## bare Au(111), ordered monolayer of the carboxylic acid C13H10O2 (R-COOH → RCOO* + ½ H2, R = biphenyl-4-yl), 4.58 molecules per nm², 2 per cell
rev-vdW-DF2 results
remark: this kind of calculation missed its lab check; such tilts were far too large; without the herringbone reconstruction
average inclination of the tails to the substrate normal: 10.5 degrees

## unpassivated (0001) face of hexagonal La2O3, ordered monolayer of the amine C6H7N (R-NH2 → RNH2*, R = phenyl), surface density 3.74 molecules per nm², 2 in each cell
rev-vdW-DF2 results
remark: this kind of calculation missed its lab check; such tilts were far too large
average inclination of the tails to the substrate normal: 50 degrees

## bare tetragonal SrTiO3(001), SrO-ended, ordered monolayer of the phosphonic acid C18H39O3P (R-PO(OH)2 → RPO3H* + H*, R = octadecyl, H* on a surface anion), 4.95 molecules per nm², 3 per cell
rev-vdW-DF2 results
remark: this kind of calculation missed its lab check; such tilts were far too large
average inclination of the tails to the substrate normal: 30.3 degrees

## bare (10-10) surface of AlN, ordered monolayer of the phosphonic acid C6H7O3P (R-PO(OH)2 → RPO3H* + H*, R = phenyl, H* on a surface anion), surface density 4.32 molecules per nm², 2 in each cell
rev-vdW-DF2 results
remark: this kind of calculation missed its lab check; such tilts were far too large; protons moved, so the layer isn't quite the equation's product; the molecules pull a cation off the surface, and may etch it
average inclination of the tails to the substrate normal: 20 degrees

## clean Ni(111), ordered monolayer of the thiol C11H22S (R-SH → RS* + ½ H2, R = undec-10-enyl), surface density 5.5 molecules per nm², 2 in each cell
rev-vdW-DF2 results
remark: this kind of calculation missed its lab check; such tilts were far too large
average inclination of the tails to the substrate normal: 20.5 degrees

## clean Pt(111), ordered monolayer of the amine C18H39N (R-NH2 → RNH2*, R = octadecyl), surface density 4.28 molecules per nm², 2 in each cell
rev-vdW-DF2 results
remark: this kind of calculation missed its lab check; such tilts were far too large
average inclination of the tails to the substrate normal: 40.5 degrees

## bare Ag(111), ordered monolayer of the carboxylic acid C12H22O2 (R-COOH → RCOO* + ½ H2, R = undec-10-enyl), 3.97 molecules per nm², 2 per cell
rev-vdW-DF2 results
remark: this kind of calculation missed its lab check; such tilts were far too large
average inclination of the tails to the substrate normal: 46.5 degrees

## H-passivated diamond(111) surface, with every outermost C atom capped by one H, ordered monolayer of the alkene C8H8 (C-H* + R-CH=CH2 → C-CH2CH2R*, R = phenyl), surface density 5.21 molecules per nm², 2 in each cell
rev-vdW-DF2 results
remark: this kind of calculation missed its lab check; such tilts were far too large
average inclination of the tails to the substrate normal: 13 degrees

## clean Rh(111), ordered monolayer of the phosphonic acid C7H9O3P (R-PO(OH)2 → RPO3H* + ½ H2, R = benzyl), surface density 4.02 molecules per nm², 2 in each cell
rev-vdW-DF2 results
remark: this kind of calculation missed its lab check; such tilts were far too large
average inclination of the tails to the substrate normal: 41 degrees

## pristine (10-10) surface of wurtzite ZnO, ordered monolayer of the amine C12H27N (R-NH2 → RNH2*, R = dodecyl), surface density 3.98 molecules per nm², 2 in each cell
rev-vdW-DF2 results
remark: this kind of calculation missed its lab check; such tilts were far too large
average inclination of the tails to the substrate normal: 47 degrees

## bare Ir(111), ordered monolayer of the sulfonic acid C18H38O3S (R-SO3H → RSO3* + ½ H2, R = octadecyl), 4.49 molecules per nm², 2 per cell
rev-vdW-DF2 results
remark: this kind of calculation missed its lab check; such tilts were far too large
average inclination of the tails to the substrate normal: 39.5 degrees

## bare tetragonal W2N(001), of the β-Mo2N type, ordered monolayer of the phosphonic acid C4H11O3P (R-PO(OH)2 → RPO3H* + ½ H2, R = butyl), surface density 3.64 molecules per nm², 2 in each cell
rev-vdW-DF2 results
remark: this kind of calculation missed its lab check; such tilts were far too large
average inclination of the tails to the substrate normal: 42 degrees

## bare θ-TaN(0001), ending in Ta, ordered monolayer of the amine C8H19N (R-NH2 → RNH2*, R = octyl), surface density 3.84 molecules per nm², 2 in each cell
rev-vdW-DF2 results
remark: this kind of calculation missed its lab check; such tilts were far too large
average inclination of the tails to the substrate normal: 49 degrees

## clean Ta(110), ordered monolayer of the thiol C11H24S (R-SH → RS* + ½ H2, R = undecyl), surface density 5.21 molecules per nm², 2 in each cell
rev-vdW-DF2 results
remark: this kind of calculation missed its lab check; such tilts were far too large
average inclination of the tails to the substrate normal: 28.5 degrees

## bare GaN(10-10), ordered monolayer of the phosphonic acid C18H39O3P (R-PO(OH)2 → RPO3H* + H*, R = octadecyl, H* on a surface anion), 4.06 molecules per nm², 2 per cell
rev-vdW-DF2 results
remark: this kind of calculation missed its lab check; such tilts were far too large; protons moved, so the layer isn't quite the equation's product
average inclination of the tails to the substrate normal: 46 degrees

## pristine (001) facet of monoclinic-phase WO3, ordered monolayer of the carboxylic acid C12H25NO2 (R-COOH → RCOO* + H*, R = 11-aminoundecyl, H* on a surface anion), surface density 3.69 molecules per nm², 2 in each cell
rev-vdW-DF2 results
remark: this kind of calculation missed its lab check; such tilts were far too large; protons moved, so the layer isn't quite the equation's product
average inclination of the tails to the substrate normal: 48.5 degrees